DFT results

pyrochlore Sc₂Si₂O₇ by r2SCAN+rVV10 -> formation energy -3.45 eV/atom
KSr₂BiTi₄O₁₂ in Pmm2, #25 by r2SCAN meta-GGA -> shear modulus 74 GPa, Young's modulus 184 GPa
RhO(OH) in Pnma, #62, NSP calculation by r2SCAN+U -> formation energy -1.07 eV/atom
2H-VTe₂, temperature: 300 by Boltzmann equation in r2SCAN+D4 (remark: without scattering by spins) -> mean lattice thermal conductivity at 300 K by the Boltzmann equation in r2SCAN 13.86 W/(m K), lattice thermal conductivity in its worst direction at 300 K by the Boltzmann equation in r2SCAN 1.63 W/(m K), ratio of the lattice thermal conductivity in r2SCAN with dispersion forces at 300 K in the best direction to that in the worst 12.2